First-principles data

According to revPBE, monoclinic Cd$_2$P$_3$I(001) (C2/c) (film thickness 3.7 Å) (remark: doubtful: it includes the strain energy of another functional's geometry) has a surface energy of 0.31 J/m2.
At the optB88-vdW level, monoclinic FeNiS$_4$(110) (P2/m) (film thickness 8.1 Å) (remark: doubtful: it includes the strain energy of another functional's geometry) shows a surface energy of 0.62 J/m2.
At the WC level, tetragonal In(100) (I4/mmm) (film thickness 6.7 Å) (remark: doubtful: it includes the strain energy of another functional's geometry) shows a surface energy of 0.49 J/m2. In experiments on In (I4/mmm), the mean surface energy is 0.674 J/m² (high temperature, near melting point).
At the DFT-LDA level, the (110) surface of β1-NiZn (P4/mmm) (3.8 Å film) (remark: doubtful: it includes the strain energy of another functional's geometry) shows a surface energy of 2.46 J/m2.
According to GGA-PBE, the (001) surface of Ta4C5 (I4/m) (6.6 Å film) has a surface energy of 1.47 J/m2.
According to GGA-PBE, monoclinic BiGaO$_3$(001) (C2/m) (film thickness 20.7 Å) has a surface energy of 0.33 J/m2.
According to MEAM (force field), monoclinic FeCoNi(100) (C2/m) (film thickness 17.8 Å) has a surface energy of 1.79 J/m2.
At the GGA-PBE level, tetragonal NbTe$_4$(110) (P4/mcc) (film thickness 18.7 Å) shows a surface energy of 0.19 J/m2.
According to rigid-ion Morse (force field), the (001) surface of Ruddlesden-Popper Ba2ZrO4 (I4/mmm) (13.4 Å film) has a surface energy of 0.62 J/m2.
According to PW91, hexagonal NbMoN$_2$(11$\bar{2}$0) (P$\bar{6}$m2) (film thickness 4.4 Å) (remark: doubtful: it includes the strain energy of another functional's geometry) has a surface energy of 1.98 J/m2.
At the GGA-PBEsol level, orthorhombic ordered Zr$_{0.5}$Ti$_{0.5}$N(010) (Pmmn) (film thickness 6.6 Å) shows a surface energy of 1.47 J/m2.
According to GGA-PBE, the (001) surface of ReP3 (Pnma) (7.8 Å film) has a surface energy of 1.90 J/m2.
According to GGA-PBE, the (11-20) surface of PbSiGe2 (R3m) (6.3 Å film) has a surface energy of 0.45 J/m2.
At the GGA-PBE level, tetragonal CoAl$_2$(001) (I4/mmm) (film thickness 8.3 Å) shows a surface energy of 1.68 J/m2.
At the r²SCAN level, the (010) surface of Al5PAs3Sb (Imm2) (8.2 Å film) (remark: doubtful: it includes the strain energy of another functional's geometry) shows a surface energy of 0.80 J/m2.
At the GGA-PBEsol level, monoclinic Ni$_3$Sn$_4$(110) (C2/m) (film thickness 7.6 Å) shows a surface energy of 1.27 J/m2.